Simulation summary

| crystal | symmetry | theory | volume [Å³ per atom] |
|---|---|---|---|
| Rh2CoAl | Fm-3m | DFT-PBEsol | 12.8 |